LDA run on Ag-Cu-Al compound Ag5Cu2Al5 (P3m1), Pb at the Ag position (next to 6 Ag and 6 Al), dopant: Pb, 20% finished: density of states within about 0.4 eV of the Fermi level = 0.373 states/eV per atom
PBEsol run on copper hafnium phosphide (Cu2HfP2) (P-3m1), neutral Cu self-interstitial, supercell size: 30 atoms finished: density of states within about 0.4 eV of the Fermi level = 0.188 states/eV per atom
PBEsol run on RuO2 (Pa-3) finished: density of states within about 0.4 eV of the Fermi level = 0.486 states/eV per atom
r2SCAN run on platinum nickel silicide (PtNiSi2) (Pmn21), Zn at the Ni position, on 1 of 8 sublattice sites finished: density of states within about 0.4 eV of the Fermi level = 0.290 states/eV per atom
r2SCAN run on yttrium silicide (Y5Si3) (P63/mcm), In at the Si position, on 1 of 12 sublattice sites finished: density of states within about 0.4 eV of the Fermi level = 0.574 states/eV per atom
rev-vdW-DF2 run on PtSSe (P21/m), neutral Se vacancy, supercell size: 24 atoms (remark: doubtful: the average over energy may be far from the value at the Fermi level itself, and can even change the other way) finished: density of states within about 0.4 eV of the Fermi level = 0.269 states/eV per atom
BLYP run on Re4S5Se3 (Pm) finished: density of states within about 0.4 eV of the Fermi level = 0.300 states/eV per atom
PBEsol run on Mg4Ag3Au (Im-3m), neutral Mg-on-Ag antisite, 64-atom cell finished: density of states within about 0.4 eV of the Fermi level = 0.285 states/eV per atom
PBEsol run on ordered Ta0.25Nb0.75S2 (Cmmm) finished: density of states within about 0.4 eV of the Fermi level = 0.525 states/eV per atom
PBEsol run on MoSi4C5 (P3m1), neutral C vacancy (site 3 of 5), supercell size: 40 atoms finished: density of states within about 0.4 eV of the Fermi level = 0.251 states/eV per atom
WC run on HfZrGe2S2 (P4mm), Si at the Ge position, dopant: Si, 12.5% (remark: doubtful) finished: density of states within about 0.4 eV of the Fermi level = 0.194 states/eV per atom
PBE run on SrRuO3 (Cmcm) finished: density of states within about 0.4 eV of the Fermi level = 0.688 states/eV per atom